DFT results

According to rev-vdW-DF2, CHCCHCHCC(ads) → CCCHCHCC(ads) + H(ads) on the Mo(110) surface has a length of the breaking C-H bond in the transition state of 1.39 angstrom, a rigid-slab imaginary frequency at the first-order saddle point, given as a positive number of 760 cm⁻¹, a net Bader charge on the adsorbate in the activated complex of -2.53 e and a ZPE correction to the forward barrier of -0.18 eV.

At the rev-vdW-DF2 level, the loss of one H atom from adsorbed CH3CH2CH2 to the Al/Co-terminated CoAl(110) surface, leaving CH3CHCH2* and H* shows a length of the breaking C-H bond in the transition state of 1.44 angstrom, a rigid-slab imaginary frequency at the first-order saddle point, given as a positive number of 672 cm⁻¹, a net Bader charge on the adsorbate in the activated complex of -0.57 e and a ZPE correction to the forward barrier of -0.11 eV.

At the rev-vdW-DF2 level, (CH3)3CNH2(ads) → CH3C(CH2)(CH3)NH2(ads) + H(ads) on the Ir(111) surface shows a length of the breaking C-H bond in the transition state of 1.48 angstrom, a rigid-slab imaginary frequency at the first-order saddle point, given as a positive number of 833 cm⁻¹, a net Bader charge on the adsorbate in the activated complex of 0.23 e and a ZPE correction to the forward barrier of -0.14 eV.

At the rev-vdW-DF2 level, the elementary step CH3NH2* → CH2NH2* + H* on the Ru/Si-terminated (110) surface of RuSi in the CsCl structure type shows a length of the breaking C-H bond in the transition state of 1.61 angstrom, a rigid-slab imaginary frequency at the first-order saddle point, given as a positive number of 824 cm⁻¹, a net Bader charge on the adsorbate in the activated complex of -0.03 e and a ZPE correction to the forward barrier of -0.16 eV.

According to rev-vdW-DF2, the reaction cyclo[CCCH2CHCHCCH2CH]* + O* → cyclo[CCCH2CHCHCCHCH]* + OH* on Rh(111) has a length of the breaking C-H bond in the transition state of 1.46 angstrom, a TS H···O distance (bond formation) of 1.20 angstrom, a rigid-slab imaginary frequency at the first-order saddle point, given as a positive number of 1510 cm⁻¹, a net Bader charge on the adsorbate in the activated complex of -1.10 e and a ZPE correction to the forward barrier of -0.17 eV.

At the rev-vdW-DF2 level, the transfer of one H atom from adsorbed Cp to the Ru(10-11) surface to leave adsorbed cyclo[CCHCHCHCH] shows a length of the breaking C-H bond in the transition state of 1.65 angstrom, a rigid-slab imaginary frequency at the first-order saddle point, given as a positive number of 884 cm⁻¹, a net Bader charge on the adsorbate in the activated complex of -0.65 e and a ZPE correction to the forward barrier of -0.15 eV.

At the rev-vdW-DF2 level, the reaction MeCpH* → (MeCp)* + H* on Sc/Si-terminated ScSi(010) (axes c < a < b) (MeCpH: 1-methylcyclopentadiene) shows a length of the breaking C-H bond in the transition state of 1.39 angstrom, a rigid-slab imaginary frequency at the first-order saddle point, given as a positive number of 782 cm⁻¹, a net Bader charge on the adsorbate in the activated complex of -0.89 e and a ZPE correction to the forward barrier of -0.09 eV.

According to rev-vdW-DF2, CH3C(ads) → CH2C(ads) + H(ads) on Si-terminated C54-phase TiSi2(111) has a length of the breaking C-H bond in the transition state of 1.61 angstrom, a rigid-slab imaginary frequency at the first-order saddle point, given as a positive number of 881 cm⁻¹, a net Bader charge on the adsorbate in the activated complex of -1.87 e and a ZPE correction to the forward barrier of -0.11 eV.

At the rev-vdW-DF2 level, the reaction CH3OH* → CH2OH* + H* on Co/Si-terminated CoSi2(110) shows a length of the breaking C-H bond in the transition state of 1.42 angstrom, a rigid-slab imaginary frequency at the first-order saddle point, given as a positive number of 642 cm⁻¹, a net Bader charge on the adsorbate in the activated complex of -0.29 e and a ZPE correction to the forward barrier of -0.15 eV.

According to rev-vdW-DF2, CH3OH(ads) → CH2OH(ads) + H(ads) on the W(110) surface has a length of the breaking C-H bond in the transition state of 1.46 angstrom, a rigid-slab imaginary frequency at the first-order saddle point, given as a positive number of 1010 cm⁻¹, a net Bader charge on the adsorbate in the activated complex of -0.34 e and a ZPE correction to the forward barrier of -0.16 eV.

According to rev-vdW-DF2, dissociation of adsorbed CH2CHCH2NC into adsorbed CH2CHCHNC and an adsorbed H atom on Ni-terminated δ-Ni2Si(100) (axes b < a < c) has a length of the breaking C-H bond in the transition state of 1.58 angstrom, a rigid-slab imaginary frequency at the first-order saddle point, given as a positive number of 828 cm⁻¹, a net Bader charge on the adsorbate in the activated complex of -0.41 e and a ZPE correction to the forward barrier of -0.16 eV.

At the rev-vdW-DF2 level, CH3C(C)CH2* → CH3C(C)CH* + H* on the Al-terminated Al3Ti(110) surface shows a length of the breaking C-H bond in the transition state of 1.61 angstrom, a rigid-slab imaginary frequency at the first-order saddle point, given as a positive number of 1136 cm⁻¹, a net Bader charge on the adsorbate in the activated complex of -2.89 e and a ZPE correction to the forward barrier of -0.23 eV.